Computed values

With PET-MAD-S 1.6 (machine-learned potential), we obtain for Al3Cu3Ni3NbTi2 in Imm2, #44 (at 15 GPa) a V/N of 12.0 A^3/atom.
With r2SCAN meta-GGA, we obtain for beryllium oxide in P4_2/mnm, #136 (under uniaxial strain of -3% in the [100] direction) a calculated smallest direct gap of 8.166 eV. In the lab, unstrained BeO (wurtzite, P63mc) shows a band gap of 10.63 eV (77 K, direct).
With Stillinger-Weber (force field), we obtain for Hg3Cd3Se5Te in P3m1, #156 a V/N of 28.8 A^3/atom.
With DFT (PBEsol), we obtain for Bi4ScY3O12 in Pm, #6 (remark: without LO-TO splitting) a highest Γ-point phonon frequency of 593 cm⁻¹.